* ZnIn2Se4 (P-42m): r²SCAN+rVV10 phonon contribution to the Helmholtz free energy (T = 50 K) 25 meV per atom, phonon contribution to the Helmholtz free energy (T = 100 K) 19 meV per atom, phonon contribution to the Helmholtz free energy (T = 200 K) -5 meV per atom, phonon contribution to the Helmholtz free energy (T = 298 K) -40 meV per atom, phonon contribution to the Helmholtz free energy (T = 600 K) -192 meV per atom, phonon contribution to the Helmholtz free energy (T = 1000 K) -453 meV per atom
* gold(II) sulfate (P-1): r²SCAN+rVV10 phonon contribution to the Helmholtz free energy (T = 50 K) 87 meV per atom, phonon contribution to the Helmholtz free energy (T = 100 K) 84 meV per atom, phonon contribution to the Helmholtz free energy (T = 200 K) 72 meV per atom, phonon contribution to the Helmholtz free energy (T = 298 K) 53 meV per atom, phonon contribution to the Helmholtz free energy (T = 600 K) -35 meV per atom, phonon contribution to the Helmholtz free energy (T = 1000 K) -204 meV per atom